Computed values

Compound  Space group  Method  Tuned share of exact exchange at short range [%]  Spread of the Wannier function that it's tuned on [Å²]
hexagonal elpasolite Cs2NaAlF6  R-3m  an optimally tuned hybrid (PBE-based)  45.3  0.58
CdCu$_{2}$S$_{3}$SeSn  Cm, #8  an optimally tuned hybrid (PBE-based)  26.2  0.72